a single Al adatom on monolayer MoSe2 by transition-state theory on rev-vdW-DF2 with r2SCAN+rVV10's prefactor (remark: the same calculation in r2SCAN+rVV10 missed its lab check on barriers; the program warned about an electronic state) => rate per path of hopping in the easiest direction (25 °C) 2.8e+09 s⁻¹, rate per path of hopping in the easiest direction (100 °C) 1.3e+10 s⁻¹, rate per path of hopping in the easiest direction (250 °C) 7.8e+10 s⁻¹, rate per path of hopping in the easiest direction (400 °C) 2.1e+11 s⁻¹
a single Co adatom on two layers of pseudomorphic Zn on Cu(111) by transition-state theory on RPBE with r2SCAN+rVV10's prefactor (remark: not checked against measurements; the added element's arrangement is assumed) => rate per path of hopping in the easiest direction (25 °C) 6.8e+09 s⁻¹, rate per path of hopping in the easiest direction (100 °C) 2.2e+10 s⁻¹, rate per path of hopping in the easiest direction (250 °C) 8.1e+10 s⁻¹
adsorbed W monomer on compressively strained Pt(111) (1.5%, biaxial) by transition-state theory on r2SCAN+rVV10 (remark: not checked against measurements; the program warned about an electronic state) => rate per path of hopping in the easiest direction (25 °C) 8.1e+07 s⁻¹, rate per path of hopping in the easiest direction (100 °C) 7.3e+08 s⁻¹, rate per path of hopping in the easiest direction (250 °C) 8.8e+09 s⁻¹, rate per path of hopping in the easiest direction (400 °C) 3.5e+10 s⁻¹
single Ru adatom on monolayer h-BN under 1.5% of biaxial tension by transition-state theory on PBEsol with r2SCAN+rVV10's prefactor (remark: the same calculation in r2SCAN+rVV10 missed its lab check on barriers) => rate per path of hopping in the easiest direction (25 °C) 1600 s⁻¹, rate per path of hopping in the easiest direction (100 °C) 120000 s⁻¹, rate per path of hopping in the easiest direction (250 °C) 1.6e+07 s⁻¹, rate per path of hopping in the easiest direction (400 °C) 2.4e+08 s⁻¹